r2SCAN+rVV10 predicts that the band of the Si-O stretch of OH bonded to Si (mixed with the motion of the slab's own bonds; one mode per cell) at the reacting site after the step O-HfCl3* + H2 → O-HfHCl2* + HCl (earlier: HfCl4 binds at O-H and loses Cl as HCl) on α-cristobalite SiO2(101) with 4.9 single silanols per nm² (1.6 nm² cell) (remark: not checked against measurements; the product may have lower forms) has an absolute IR intensity A per cell (E-field perpendicular to the surface) of 21 km/mol.